Calculated properties

Q: What does rVV10 give for HfSn4S10 (C2/m)?
A: The hole mass (harmonic mean over directions) is 0.412 m_e, the shear modulus (Hill average) is 20.52 GPa, the Young's modulus (Hill average) is 51.83 GPa and the Poisson's ratio (Hill average) is 0.263.

Task: estimate the PBEsol result for 211 MAX phase Ta2AlC.
Answer: density of states within about 0.2 eV of the Fermi level 0.343 states/eV per atom

Q: What does r²SCAN+rVV10 give for H2HgNCl (Pmma) (-1% [010] uniaxial strain)?
A: The calculated band gap is 2.88 eV.

Q: What does SCAN0 give for zinc-blende InSb (F-43m)?
A: The calculated band gap is 0.89 eV.
In the lab, it shows a band gap of 0.17 eV (ZnS type, 298 K).